Calculated properties

[vdW-DF2] atomic N/Cu(110), clean surface, areal density of adsorbates: 0.93 nm⁻²: shortest N_ads–Cu_surf bond distance = 2.00 Å